r²SCAN predicts that an In atom (bonded to 6 O; 2.80 Å from the defect) at interstitial H (charge -1; as a hydroxyl; nearest metals Ga at 2.7 Å, In at 2.8 Å, In at 2.8 Å, Zn at 2.9 Å and In at 2.9 Å) in amorphous InGaZnO₄ (remark: not checked against measurements; a learned potential made the glass; it may ionize in a larger cell; metals trap two of the electrons, and in HSE06 such forms are almost never as stable as charge +1; without the cell's charged background, about 0.2 eV higher per unit of positive charge; with the core hole its sign may differ) has an In 1s binding energy shift in the initial-state approximation, relative to the In mean in the pristine film of -0.13 eV and a ΔEB(In 1s, initial state) with respect to the same site in the defect-free cell of 0.10 eV. r²SCAN predicts that an In atom (with a share of the trapped electrons; neighbours O at 2.12, 2.18, 2.20 and 2.33 Å; nearest metal In at 2.98 Å; 1.92 Å from the defect) at an O vacancy (charge 0; the missing O was bonded to 4 In; nearest metals In at 1.7 Å, In at 1.9 Å, In at 2.4 Å, In at 2.7 Å and In at 3.6 Å) in amorphous 2:1:1 indium-gallium-zinc oxide (remark: not checked against measurements; a learned potential made the glass; with the core hole its sign may differ) has an In 1s binding energy shift in the initial-state approximation, relative to the In mean in the pristine film of 0.56 eV and a ΔEB(In 1s, initial state) with respect to the same site in the defect-free cell of 0.38 eV.